Calculations on the Ni(PF$_{3}$)* ⟶ Ni* + PF$_{3}$* dissociation on the Al-terminated (10$\bar{1}$1) facet of Ni$_{2}$Al$_{3}$ with harmonic transition-state theory on RPBE//rev-vdW-DF2 (remark: the barrier may be too low, as DFT didn't follow the whole path; an earlier saddle may be higher) yield a base-10 logarithm of the forward reaction rate constant in s⁻¹ at 200 °C of 3.1, a base-10 logarithm of the forward reaction rate constant in s⁻¹ at 300 °C of 4.9 and a base-10 logarithm of the forward reaction rate constant in s⁻¹ at 400 °C of 6.1.
With harmonic transition-state theory on rev-vdW-DF2, we obtain for the reaction Hf(NH3)Cp2Cl* → Hf(HCl)(NH2)Cp2* on Hf/N-terminated HfN(100) (remark: this method missed its lab check on barriers; only an estimate, as no saddle converged; a reactant or product has no intact minimum) a base-10 logarithm of the forward reaction rate constant in s⁻¹ at 200 °C of -8.0, a base-10 logarithm of the forward reaction rate constant in s⁻¹ at 300 °C of -4.1 and a base-10 logarithm of the forward reaction rate constant in s⁻¹ at 400 °C of -1.4.
Calculations on fluorine loss from adsorbed SiF$_{3}$ (SiF$_{3}$* → SiF$_{2}$* + F*) on the Mo/Si-terminated (110) slab of tetragonal MoSi$_{2}$ with harmonic transition-state theory on r²SCAN+rVV10//rev-vdW-DF2 (remark: the same calculation in rev-vdW-DF2 missed its lab check on barriers) yield a base-10 logarithm of the forward reaction rate constant in s⁻¹ at 200 °C of 4.5, a base-10 logarithm of the forward reaction rate constant in s⁻¹ at 300 °C of 6.0, a base-10 logarithm of the forward reaction rate constant in s⁻¹ at 400 °C of 7.0 and a log10 of the reverse rate coefficient in s⁻¹ per surface site at 300 °C, for unit coverages of the reacting species of 11.9.
Calculations on Si$_{2}$H$_{6}$* → 2 SiH$_{3}$* at the Si-terminated NbSi$_{2}$(10$\bar{1}$2) surface covered beforehand by 7.8 CH$_{3}$O per square nanometre (1.53 nm² cell) with harmonic transition-state theory on RPBE//rev-vdW-DF2 (remark: the surface itself rearranges; an adsorbed state may be short-lived; it may split as it lands; the barrier may be too low, as DFT didn't follow the whole path; the reactant is unbound in this method, so this means little) yield a base-10 logarithm of the forward reaction rate constant in s⁻¹ at 200 °C of -29.1, a base-10 logarithm of the forward reaction rate constant in s⁻¹ at 300 °C of -22.2 and a base-10 logarithm of the forward reaction rate constant in s⁻¹ at 400 °C of -17.3.
Calculations on the dissociation of adsorbed CHCCC into adsorbed CCCC and H on the Al/Ru-terminated RuAl(110) surface with harmonic transition-state theory on r²SCAN+rVV10//rev-vdW-DF2 (remark: the same calculation in rev-vdW-DF2 missed its lab check on barriers; the slab's lower magnetic state isn't used) yield a base-10 logarithm of the forward reaction rate constant in s⁻¹ at 200 °C of 7.5, a base-10 logarithm of the forward reaction rate constant in s⁻¹ at 300 °C of 8.5, a base-10 logarithm of the forward reaction rate constant in s⁻¹ at 400 °C of 9.3 and a log10 of the reverse rate coefficient in s⁻¹ per surface site at 300 °C, for unit coverages of the reacting species of 6.3.
With harmonic transition-state theory on optB88-vdW//rev-vdW-DF2, we obtain for the reaction Ir(EtCp)(CO)2* + O* → Ir(EtCp)(CO)* + CO2* on Ir(111) precovered with 7.4 O per nm² (1.61 nm² cell) (remark: the same calculation in rev-vdW-DF2 missed its lab check on clean surfaces' barriers; may be too fast, as any rise to the separated fragments isn't counted) a log10 of the forward rate constant in s⁻¹ at 200 °C, per site at unit coverages of -5.4, a log10 of the forward rate constant in s⁻¹ at 300 °C, per site at unit coverages of -2.1 and a log10 of the forward rate constant in s⁻¹ at 400 °C, per site at unit coverages of 0.1.
With harmonic transition-state theory on r²SCAN+rVV10//rev-vdW-DF2, we obtain for the elementary step Al(CH$_{3}$)I* → AlI* + CH$_{3}$* over Al/Cu-terminated CuAl$_{2}$(101) (θ phase) (remark: the same calculation in rev-vdW-DF2 missed its lab check on barriers) a base-10 logarithm of the forward reaction rate constant in s⁻¹ at 200 °C of 4.3, a base-10 logarithm of the forward reaction rate constant in s⁻¹ at 300 °C of 5.6, a base-10 logarithm of the forward reaction rate constant in s⁻¹ at 400 °C of 6.5 and a log10 of the reverse rate coefficient in s⁻¹ per surface site at 300 °C, for unit coverages of the reacting species of 6.2.
With harmonic transition-state theory on optB88-vdW//rev-vdW-DF2, we obtain for the cleavage of adsorbed N$_{2}$H$_{4}$ into 2 surface-bound NH$_{2}$ fragments on the (10$\bar{1}$5) surface of ruthenium already carrying 1.8 acetylacetonate groups per square nanometer (1.69 nm² cell, acac: acetylacetonate) (remark: the same calculation in rev-vdW-DF2 missed its lab check on clean surfaces' barriers) a base-10 logarithm of the forward reaction rate constant in s⁻¹ at 200 °C of 10.2, a base-10 logarithm of the forward reaction rate constant in s⁻¹ at 300 °C of 10.7, a base-10 logarithm of the forward reaction rate constant in s⁻¹ at 400 °C of 11.2 and a log10 of the reverse rate coefficient in s⁻¹ per surface site at 300 °C, for unit coverages of the reacting species of -7.9.
Calculations on the reaction CH3F* → CH3* + F* on Pt(111) with harmonic transition-state theory on rev-vdW-DF2 (remark: this method missed its lab check on barriers) yield a base-10 logarithm of the forward reaction rate constant in s⁻¹ at 200 °C of -5.7, a base-10 logarithm of the forward reaction rate constant in s⁻¹ at 300 °C of -2.6, a base-10 logarithm of the forward reaction rate constant in s⁻¹ at 400 °C of -0.4, a log10 of the reverse rate coefficient in s⁻¹ per surface site at 300 °C, for unit coverages of the reacting species of -1.6 and a log10 γ at 300 °C, γ = reaction probability per gas-surface collision of -15.1.
With harmonic transition-state theory on r²SCAN+rVV10//rev-vdW-DF2, we obtain for the reaction Rh(Me-amd)(CO)2* → Rh(Me-amd)(CO)* + CO* on Rh(111) precovered with 6.4 CH3 per nm² (1.57 nm² cell, Me-amd: N,N'-dimethylacetamidinate) (remark: the same calculation in rev-vdW-DF2 missed its lab check on clean surfaces' barriers; the saddle has no imaginary mode on a rigid slab; the slab's lower magnetic state isn't used; may be too fast, as any rise to the separated fragments isn't counted) a base-10 logarithm of the forward reaction rate constant in s⁻¹ at 200 °C of 11.4, a base-10 logarithm of the forward reaction rate constant in s⁻¹ at 300 °C of 11.7 and a base-10 logarithm of the forward reaction rate constant in s⁻¹ at 400 °C of 11.9.
With harmonic transition-state theory on RPBE//rev-vdW-DF2, we obtain for *Co(CO)$_{3}$(NO) decomposition to *Co(CO)$_{3}$ + *NO over the Si-terminated (111) facet of CoSi$_{2}$ already covered by 8.1 H adatoms per nm² (1.12 nm² cell) (remark: the layer rearranges into a lower form than its reference; counts from the reactant's rearranged layer; the top may be too high, as its layer is in a higher form than the reactant's; DFT didn't follow the whole path; may be too fast, as any rise to the separated fragments isn't counted; the reactant is unbound in this method, so this means little) a base-10 logarithm of the forward reaction rate constant in s⁻¹ at 200 °C of -1.2, a base-10 logarithm of the forward reaction rate constant in s⁻¹ at 300 °C of 1.0 and a base-10 logarithm of the forward reaction rate constant in s⁻¹ at 400 °C of 2.5.
With harmonic transition-state theory on r²SCAN+rVV10//rev-vdW-DF2, we obtain for the reaction Mo(CH2CHCH2)Cp(CO)2* → Mo(CH2CHCH2)Cp(CO)* + CO* on Mo(110) precovered with 4.6 O per nm² (1.75 nm² cell) (remark: the same calculation in rev-vdW-DF2 missed its lab check on clean surfaces' barriers; may be too fast, as any rise to the separated fragments isn't counted) a base-10 logarithm of the forward reaction rate constant in s⁻¹ at 200 °C of 8.1, a base-10 logarithm of the forward reaction rate constant in s⁻¹ at 300 °C of 8.9 and a base-10 logarithm of the forward reaction rate constant in s⁻¹ at 400 °C of 9.5.
With harmonic transition-state theory on rev-vdW-DF2, we obtain for the reaction Zr(N(CH3)2)3(Cp)* → Zr(N(CH3)2)2(Cp)* + N(CH3)2* on Al-terminated D023-ZrAl3(110) (remark: this method missed its lab check on barriers) a base-10 logarithm of the forward reaction rate constant in s⁻¹ at 200 °C of 9.8, a base-10 logarithm of the forward reaction rate constant in s⁻¹ at 300 °C of 10.1, a base-10 logarithm of the forward reaction rate constant in s⁻¹ at 400 °C of 10.3, a log10 of the reverse rate coefficient in s⁻¹ per surface site at 300 °C, for unit coverages of the reacting species of -7.2 and a log10 γ at 300 °C, γ = reaction probability per gas-surface collision of 0.0.
With harmonic transition-state theory on optB88-vdW//rev-vdW-DF2, we obtain for H$_{2}$(ads) → 2 H(ads) on Si-terminated NiSi$_{2}$(111), Si precoverage 13.0 nm⁻² (1.15 nm² cell) (remark: the same calculation in rev-vdW-DF2 missed its lab check on clean surfaces' barriers; the surface itself rearranges) a base-10 logarithm of the forward reaction rate constant in s⁻¹ at 200 °C of 4.6, a base-10 logarithm of the forward reaction rate constant in s⁻¹ at 300 °C of 5.5, a base-10 logarithm of the forward reaction rate constant in s⁻¹ at 400 °C of 6.2, a log10 of the reverse rate coefficient in s⁻¹ per surface site at 300 °C, for unit coverages of the reacting species of 3.2 and a log10 γ at 300 °C, γ = reaction probability per gas-surface collision of -6.0.
Calculations on the reaction Al(dmap)* → Al* + dmap* on Al-terminated NiAl(100) (dmap: 1-dimethylamino-2-propoxide) with harmonic transition-state theory on RPBE//rev-vdW-DF2 (remark: DFT didn't follow the whole path) yield a base-10 logarithm of the forward reaction rate constant in s⁻¹ at 200 °C of -0.1, a base-10 logarithm of the forward reaction rate constant in s⁻¹ at 300 °C of 2.1, a base-10 logarithm of the forward reaction rate constant in s⁻¹ at 400 °C of 3.7 and a log10 of the reverse rate coefficient in s⁻¹ per surface site at 300 °C, for unit coverages of the reacting species of 1.7.
With harmonic transition-state theory on rev-vdW-DF2, we obtain for the reaction SiCl4* → SiCl3* + Cl* on Si-terminated MnP-type RhSi(011) (axes b < a < c) precovered with 3.8 CH2CHCH2 per nm² (1.58 nm² cell) (remark: this method missed its lab check on clean surfaces' barriers; the layer rearranges into a lower form than its reference; counts from the reactant's rearranged layer; the top may be too high, as its layer is in a higher form than the reactant's; the barrier may be too low, as DFT didn't follow the whole path; may be too fast, as any rise to the separated fragments isn't counted) a base-10 logarithm of the forward reaction rate constant in s⁻¹ at 200 °C of -7.7, a base-10 logarithm of the forward reaction rate constant in s⁻¹ at 300 °C of -4.0 and a base-10 logarithm of the forward reaction rate constant in s⁻¹ at 400 °C of -1.3.